Simulation summary

| Crystal | Symmetry | Method | ΔE$_f$ [eV/atom] |
|---|---|---|---|
| FeCuSr$_2$O$_6$ | #225 | r2SCAN+U | -1.92 |
| CsAu(IO3)4 | P-1 | DFT (r2SCAN) | -0.42 |
| Al$_3$BPN$_3$ | #156 | DFT (r2SCAN) | -1.24 |
| ordered ZrIn$_{0.5}$Ga$_{2.5}$ | #139 | DFT (r2SCAN) | -0.41 |
| ThGeI6 | P-31c | r2SCAN+rVV10 | -0.98 |
| ordered Hf$_{0.5}$Zr$_{0.5}$Sb | #4 | DFT (r2SCAN) | -0.71 |
| ZnCuPt$_2$ | #123 | DFT (r2SCAN) | -0.41 |
| Al3BO6 | Pnma | DFT (r2SCAN) | -3.13 |
| MoSi2-type Pd$_2$Hf | - | DFT (r2SCAN) | -0.83 |
| PmKF$_4$ | #123 | DFT (r2SCAN) | -4.00 |
| ScNbO$_4$ (scandium niobate) | #12 | DFT (r2SCAN) | -3.34 |
| IrPTe | #61 | HSE06+D3 | -0.78 |
| BaTiF$_6$ (barium hexafluorotitanate) | #166 | DFT (r2SCAN) | -3.97 |
| InPt$_2$La | #194 | DFT (r2SCAN) | -1.02 |
| VZrP | #62 | DFT (r2SCAN) | -1.22 |
| KAu(IO3)4 | C2 | DFT (r2SCAN) | -0.46 |
| half-Heusler MnNiSb | F-43m | DFT (r2SCAN) | -0.38 |
| KH$_4$F$_5$ | #88 | r2SCAN+rVV10 | -2.03 |
| Ag$_3$K$_3$As$_2$ | #166 | r2SCAN+rVV10 | -0.42 |
| Ga$_2$Ni$_6$Dy$_3$ | #229 | DFT (r2SCAN) | -0.56 |
| HfPb$_2$O$_6$ | #60 | HSE06+D3 | -1.75 |
| AcSe | Fm-3m | DFT (PBE) | -1.87 |
| ZrRhAs | F-43m | r2SCAN+rVV10 | -1.15 |
| LuNa$_3$I$_6$ | #5 | r2SCAN+rVV10 | -1.49 |